Computed values

Formula, Symmetry, System, Theory, N(EF) [states/(eV atom)]
rhodium aluminide, Pm3̄m, "randomly distributed substitutional Ti on Al sites, 24% of Al sites, equivalent to 11.8 per 100 total lattice sites", LDA on PBEsol geometries, 0.58
titanium disilicide, Cmcm, "freestanding 2.25 nm thick membrane with (010) surface orientation, made, 16-atomic-layer slab, Si-terminated on both sides, unrelaxed spacing of 1.99 Å to the subsurface Ti layer", RPBE on rescaled r2SCAN geometries, 0.419
ruthenium aluminide, Pm3̄m, "randomly distributed substitutional W on Al sites, 12% of Al sites, equivalent to 6.1 per 100 total lattice sites", GGA-PBEsol, 0.65